Simulation summary

- Cu<sub>3</sub>FeP<sub>4</sub>O<sub>16</sub> in Pm, No. 6: r2SCAN+U density of states at the Fermi energy 0.15 per eV per atom
- RuCrNb in Amm2, No. 38: DFT-r2SCAN nearest-neighbour Cr–Cr distance 2.33 Å, first-neighbor distance r(Cr–Ru) 2.36 Å, first-neighbor distance r(Nb–Ru) 2.80 Å